{"formula": "the second transition state in the aqueous oxidation of the Si-H bond of Si(BH3⁻)(SiH3)(OH)-H (a cluster model of silicon with boron) by HO2⁻", "case": "3 further explicit waters, etchant at 1 mol/L, multistep oxidation; at this point: H-O forms, Si-H breaks, O-O breaks and H transfer", "xc": "ωB97M-V/SMD//B3LYP-D4", "remark": "continuum solvation is poor at so high a charge", "Wiberg bond index of the Si–H bond to the leaving group": 0.57, "net atomic charge of the silicon centre from intrinsic atomic orbitals [e]": 0.97, "leaving-hydrogen IAO charge [e]": -0.23}
{"formula": "transition state in the aqueous oxidation of the Si-H bond of SiH2(SiH3)-H (a cluster model of silicon) by H2O2", "case": "3 further explicit waters, etchant at 1 mol/L, one-step oxidation; at this point: Si-O forms, H-O forms, Si-H breaks and O-O breaks", "xc": "ωB97M-V/SMD//B3LYP-D4", "Wiberg bond index of the Si–H bond to the leaving group": 0.69, "net atomic charge of the silicon centre from intrinsic atomic orbitals [e]": 0.59, "leaving-hydrogen IAO charge [e]": -0.12, "WBI(Si–O, forming)": 0.40}
{"formula": "first transition state in the aqueous cleavage of the Si-H bond of Si(GeH3)F2-H (a cluster model of SiGe) by HF", "case": "3 further explicit waters, etchant at 1 mol/L, associative path; at this point: Si-F forms and H transfer", "xc": "ωB97M-V/SMD//B3LYP-D4", "Wiberg bond index of the Si–H bond to the leaving group": 0.89, "net atomic charge of the silicon centre from intrinsic atomic orbitals [e]": 1.35, "leaving-hydrogen IAO charge [e]": -0.18, "WBI(Si–F, forming)": 0.13}
{"formula": "first intermediate in the aqueous cleavage of the Si-H bond of SiF3-H by HF", "case": "3 further explicit waters, etchant at 1 mol/L, associative path; at this point: adduct", "xc": "ωB97M-V/SMD//B3LYP-D4", "Wiberg bond index of the Si–H bond to the leaving group": 0.83, "net atomic charge of the silicon centre from intrinsic atomic orbitals [e]": 1.81, "leaving-hydrogen IAO charge [e]": -0.24}
{"formula": "second transition state in the aqueous cleavage of the Si-H bond of SiH(GeH3)2-H (a cluster model of SiGe) by HF2⁻", "case": "3 further explicit waters, etchant at 1 mol/L, associative path; at this point: Si-H breaks and H transfer", "xc": "ωB97M-V/SMD//B3LYP-D4", "Wiberg bond index of the Si–H bond to the leaving group": 0.36, "net atomic charge of the silicon centre from intrinsic atomic orbitals [e]": 0.65, "leaving-hydrogen IAO charge [e]": -0.28}
{"formula": "intermediate in the aqueous oxidation of the Si-H bond of Si(OSiH3)3-H (a cluster model of silicon's native oxide) by H2O2 with F⁻", "case": "3 further explicit waters, etchant at 1 mol/L, its parts already together, multistep oxidation; at this point: adduct", "xc": "ωB97M-V/SMD//B3LYP-D4", "Wiberg bond index of the Si–H bond to the leaving group": 0.80, "net atomic charge of the silicon centre from intrinsic atomic orbitals [e]": 1.62, "leaving-hydrogen IAO charge [e]": -0.23}
{"formula": "second transition state in the aqueous cleavage of the Si-H bond of Si(SiH3)3-H (a cluster model of silicon) by water (helped by ethylenediamine)", "case": "3 further explicit waters, etchant at 1 mol/L, associative path; at this point: Si-H breaks and H transfer", "xc": "ωB97M-V/SMD//B3LYP-D4", "Wiberg bond index of the Si–H bond to the leaving group": 0.21, "net atomic charge of the silicon centre from intrinsic atomic orbitals [e]": 0.42, "leaving-hydrogen IAO charge [e]": -0.29}
{"formula": "the first intermediate in the aqueous cleavage of the Si-H bond of Si(AsH2)(SiH3)(OH)-H (a cluster model of silicon with arsenic) by OH⁻", "case": "3 further explicit waters, etchant at 1 mol/L, associative path; at this point: adduct", "xc": "ωB97M-V/SMD//B3LYP-D4", "Wiberg bond index of the Si–H bond to the leaving group": 0.86, "net atomic charge of the silicon centre from intrinsic atomic orbitals [e]": 1.03, "leaving-hydrogen IAO charge [e]": -0.20}
{"formula": "the intermediate in the aqueous oxidation of the Si-H bond of Si(SiH3)F2-H (a cluster model of silicon) by peracetic acid", "case": "3 further explicit waters, etchant at 1 mol/L, multistep oxidation; at this point: adduct", "xc": "ωB97M-V/SMD//B3LYP-D4", "Wiberg bond index of the Si–H bond to the leaving group": 0.84, "net atomic charge of the silicon centre from intrinsic atomic orbitals [e]": 1.31, "leaving-hydrogen IAO charge [e]": -0.21, "Wiberg bond order of the new Si–O bond": 0.43}
{"formula": "the second intermediate in the aqueous cleavage of the Si-H bond of SiF3-H by water", "case": "3 further explicit waters, in pure water, associative path; at this point: adduct", "xc": "ωB97M-V/SMD//B3LYP-D4", "Wiberg bond index of the Si–H bond to the leaving group": 0.83, "net atomic charge of the silicon centre from intrinsic atomic orbitals [e]": 1.76, "leaving-hydrogen IAO charge [e]": -0.24, "Wiberg bond order of the new Si–O bond": 0.67}
{"formula": "the first transition state in the aqueous oxidation of the Si-H bond of Si(OSiH3)(SiH3)2-H (a cluster model of silicon's native oxide) by H2O2", "case": "3 further explicit waters, etchant at 1 mol/L, multistep oxidation; at this point: Si-O forms and 2 H transfers", "xc": "ωB97M-V/SMD//B3LYP-D4", "Wiberg bond index of the Si–H bond to the leaving group": 0.89, "net atomic charge of the silicon centre from intrinsic atomic orbitals [e]": 0.69, "leaving-hydrogen IAO charge [e]": -0.18, "WBI(Si–O, forming)": 0.41}
{"formula": "intermediate in the aqueous cleavage of the Si-H bond of Si(OSiH3)(SiH3)(OH)-H (a cluster model of silicon with oxygen) by F⁻", "case": "3 further explicit waters, etchant at 1 mol/L, associative path; at this point: adduct", "xc": "ωB97M-V/SMD//B3LYP-D4", "Wiberg bond index of the Si–H bond to the leaving group": 0.83, "net atomic charge of the silicon centre from intrinsic atomic orbitals [e]": 1.28, "leaving-hydrogen IAO charge [e]": -0.23, "Wiberg bond order of the new Si–F bond": 0.44}